formula, symmetry, system, method, remark, result
AlSb4Y3, No. 65, -, r2SCAN+rVV10, -, volume per atom 28.3 Å³/atom
F8SbV, No. 2, -, r2SCAN+rVV10, -, density 3.94 g/cm3; E_compound − E_competing phases 29 meV/atom; E_coh 4.27 eV atom⁻¹
Co2GeO5, No. 2, -, r2SCAN+U, -, volume per atom 9.6 Å³/atom
NaRuO3, Pnma, -, HSE, -, computed bandgap 1.37 eV
tantalum(V) oxide (Ta2O5), No. 141, -, r2SCAN+U+rVV10, -, net magnetic moment μ 0.00 μ_B/atom
CoS6Ta2, No. 11, -, r2SCAN+rVV10, without spin-orbit coupling, computed bandgap 0.05 eV
AsNbSeTi, No. 26, -, GGA-PBEsol, -, volume per atom 17.2 Å³/atom
BGaMnO5, No. 14, -, r2SCAN+U, -, volume per atom 8.8 Å³/atom
Ta2ON2, P31m, -, r²SCAN, -, formation energy -1.76 eV atom⁻¹
Co2Hf2NbN5, Cmc21, -, r²SCAN, -, formation energy -1.06 eV atom⁻¹
NbO4Si, No. 5, -, r2SCAN+rVV10, -, volume per atom 12.1 Å³/atom
Ca4AuSb3, P21/m, -, r²SCAN, -, net magnetic moment μ 0.00 μ_B/atom
B2Fe3Mn, No. 38, -, PBEsol+DMFT at 600 K with a fixed double counting, -, "minimum of the magnetic-ion character at the VBM and at the CBM (DMFT, 0 if gapless or if the gap is set by a wide band) 0.00 %"
CaLaCuFeO5, P4mm, -, r2SCAN+U, -, maximum local magnetic moment 3.72 μB; magnetisation μ0M 0.00 T; energy advantage of parallel spin alignment over the best alternative arrangement -142 meV per magnetic atom
Cr3Ni3Pd, No. 44, spin polarisation off, r²SCAN, -, density 9.10 g/cm3; E_coh 3.82 eV atom⁻¹; DOS at the Fermi level 1.196 per eV per atom
Ag3SiZr, No. 12, -, r²SCAN, -, formation energy -0.35 eV atom⁻¹